DFT results

[PET-OMAD-S (machine-learned potential)] ordered NbAs₁.₅P₀.₅ in Cm, no. 8 (remark: without LO-TO splitting): top zone-centre optical mode = 335 cm-1
[SevenNet-l3i5 (machine-learned potential)] MoNi in P4/mmm, no. 123 (remark: without LO-TO splitting): top zone-centre optical mode = 257 cm-1
[PET-MAD-S 1.6 (machine-learned potential)] N₂SiZn in P3m1, no. 156 (remark: without LO-TO splitting): top zone-centre optical mode = 1020 cm-1
[EAM (force field)] CoNiCu in I4mm (remark: without LO-TO splitting): top zone-centre optical mode = 270 cm-1
[PET-MAD-S 1.6+D3(BJ) (machine-learned potential)] Pt₂S₂Se₄Sn in C2, no. 5 (remark: without LO-TO splitting): top zone-centre optical mode = 308 cm-1
[PET-OMAD-S (machine-learned potential)] MoP₂ in C2/m, no. 12 (remark: without LO-TO splitting): top zone-centre optical mode = 454 cm-1
[EAM (force field)] Al₃Cu₂Ni in P3̄m1, no. 164 (remark: without LO-TO splitting): top zone-centre optical mode = 275 cm-1
[PET-MAD-S 1.6+D3(BJ) (machine-learned potential)] MoPBr in P63mc (remark: without LO-TO splitting): top zone-centre optical mode = 389 cm-1